DFT results

| Compound | Space group | Theory | Result |
|---|---|---|---|
| Pd3Se2 | R32, #155 | DFT (r2SCAN) | resistivity at 300 K with current parallel to a 26 micro-ohm cm; ρc(300 K) 26 micro-ohm cm |
| La8As4PS3 | R-3m, #166 | DFT (r2SCAN) | resistivity at 300 K with current parallel to a 22 micro-ohm cm; ρc(300 K) 21 micro-ohm cm |
| PtMg2 | I4/mcm, #140 | DFT (r2SCAN) | resistivity at 300 K with current parallel to a 9.1 micro-ohm cm; ρc(300 K) 16 micro-ohm cm |
| D023-Ga3Zr | I4/mmm, #139 | DFT (r2SCAN) | resistivity at 300 K with current parallel to a 10 micro-ohm cm; ρc(300 K) 25 micro-ohm cm |
| RhHo2Si3 | P63/mmc, #194 | DFT (r2SCAN) | resistivity at 300 K with current parallel to a 33 micro-ohm cm; ρc(300 K) 36 micro-ohm cm |
| Pd3RhSc4 | P4/mmm, #123 | DFT (r2SCAN) | resistivity at 300 K with current parallel to a 11 micro-ohm cm; ρc(300 K) 12 micro-ohm cm |
| ordered W0.5Mo0.5 | Cmmm, #65 | DFT (r2SCAN) | resistivity at 300 K with current parallel to a 5.4 micro-ohm cm; b-axis resistivity at 300 K 5.3 micro-ohm cm; ρc(300 K) 5.3 micro-ohm cm |
| CrB-type RuTh | - | DFT (r2SCAN) | resistivity at 300 K with current parallel to a 23 micro-ohm cm; b-axis resistivity at 300 K 77 micro-ohm cm; ρc(300 K) 21 micro-ohm cm |